| Crystal | Symmetry | Case | Functional | Remark | Result |
|---|---|---|---|---|---|
| TiTa4W5 | P4/mmm | (110) surface, 9.0 Å film | PBEsol | - | density of states within about 0.2 eV of the Fermi energy 0.937 states/eV per atom |
| monoclinic Rh3Ir2 | P21/m | - | WC | - | calculated bandgap energy 0.00 eV |
| tetragonal Ga4V2Sc | I4/mmm | neutral Sc on the vanadium site (Sc_V), 28-atom cell, from the pure elements | LDA | doubtful: it includes the strain energy of another functional's geometry | energy of formation -0.17 eV |
| hexagonal BaLiP | P-6m2 | (11-20) face, 13.1 Å film | PBEsol | - | EA 2.15 eV |
| Bi3GaO6 | P21/c | (001) surface, 12.2 Å film | HSE06 | doubtful: it includes the strain energy of another functional's geometry | γ_surf 0.46 J/m2 |
| monoclinic Hf3Co2Si4 | C2/m | (110) face, 14.2 Å film | r2SCAN | - | density of states within about 0.2 eV of the Fermi energy 0.584 states/eV per atom |
| orthorhombic Pd3ZrGe2 | Pmc21 | Na at the Zr position (Na_Zr), 1 in 4 | r2SCAN+SOC | - | density of states within about 0.4 eV of the Fermi energy 0.442 states/eV per atom |
| 1T-PtS2 | P-3m1 | Fe at the Pt position (Fe_Pt), 1 in 9 | rVV10 | - | substitution energy E_sub 0.31 eV |
| monoclinic Al3Cu6EuBa2 | C2/m | - | HSE06 | - | average volume per atom 22.8 Å³ per atom |
| orthorhombic Cu6Ag | Immm | (010) face, 8.7 Å film | r2SCAN | - | γ_surf 1.58 J/m2 |
| La6Au3Cd2Cu10Sn9 | C2 | close pair | PBEsol | - | density of states within about 0.4 eV of the Fermi energy 0.440 states/eV per atom |
| tetragonal Cu4Zr4Si3GeAs4 | I-42m | - | HSE06 | - | calculated bandgap energy 0.00 eV |
| BaSrNiSbO6 | F-43m | - | PBEsol | - | average volume per atom 12.3 Å³ per atom |
| cubic InPd7 | Fm-3m | Hg at the In position (Hg_In), 1 in 4 | PBEsol | - | density of states within about 0.4 eV of the Fermi energy 1.207 states/eV per atom |
| RaRhF6 | R-3m | - | r2SCAN | - | unit-cell edge length a 7.601 Å; c 7.332 Å; crystallographic density D_x 6.016 g/cm3; mean nearest-neighbor separation 2.034 Å; shortest interatomic distance d_min 1.917 Å |
| tetragonal Al4GaAg3Ba2 | P-4m2 | - | HSE06 | - | bulk modulus K 52 GPa |
| orthorhombic K3F2Br | Immm | (010) face, 13.1 Å film | r2SCAN | - | ionisation energy 5.31 eV |
| Ag3SbF12 | P-1 | neutral F interstitial, 32-atom cell, from the pure elements | r2SCAN+D3(BJ) | - | energy of formation -0.07 eV |
| Mg4Au2In | R-3m | (10-11) surface, 4.0 Å film | r2SCAN | - | γ_surf 0.89 J/m2 |
| orthorhombic Ta2O5 | Cmmm | Cr at the Ta position (Cr_Ta), 1 in 8 | r2SCAN+rVV10 | - | total spin moment per cell 1 Bohr magnetons; largest single-site spin moment (m_max) 0.944 Bohr magnetons |
| orthorhombic Sc4Sb2PS | Cmmm | - | LDA | - | density of states within about 0.4 eV of the Fermi energy 0.349 states/eV per atom |
| orthorhombic Zn2PdLaSi | Imm2 | (010) face, 8.6 Å film | HISS | - | work function φ 3.42 eV |
| ThRh2B2C | I4/mmm | (100) surface, 5.8 Å film | HSE06 | - | calculated bandgap energy 0.00 eV |
| tetragonal HfO2 | P42/nmc | Rh at the Hf position (Rh_Hf), 1 in 8 | HSE06 | - | c 5.205 Å; average distance from the dopant site to its 4 nearest neighbors 1.975 Å; volume change per atom 0.841 % |
| rhombohedral Ti4Ba3O9 | R-3m | Na at the Ba position (Na_Ba) (12-fold site), 1 in 6 | PBEsol | doubtful | substitution energy E_sub 1.49 eV |
| monoclinic HgC4N2H4Br2 | C2/m | neutral H vacancy (V_H), 26-atom cell, from the pure elements | vdW-DF-cx | doubtful: it includes the strain energy of another functional's geometry | energy of formation 2.59 eV |
| orthorhombic AgHS | Aem2 | Se at the S position (Se_S), 1 in 8 | r2SCANh | - | calculated widest band gap in the vicinity of the Fermi level 2.737 eV; calculated gap between the highest occupied and lowest unoccupied levels 2.737 eV |
| FeNi2 | P-62m | - | PET-OMat-S (machine-learned potential) | - | average volume per atom 11.2 Å³ per atom |
| hexagonal In3AuPd5 | P63/mcm | Li at the Pd position (Li_Pd) (14-fold site), 1 in 20 | r2SCAN | - | substitution energy E_sub -0.14 eV |
| CoPt | R3m | Ni substituting for Co (site 3 of 4), 6.25% Ni | r2SCAN | doubtful: differences from other cells or methods may come from unequal k-meshes, smearings or other settings | total spin moment per cell 33.53 Bohr magnetons |
| rhombohedral MoAg2Br6 | R-3 | sheet, 2 layers | HSE06 | - | magnetic moment 0.22 μB/atom |
| orthorhombic Cu3Ba2O5 | Immm | (010) face, 3.9 Å film | r2SCAN | - | γ_surf 0.68 J/m2 |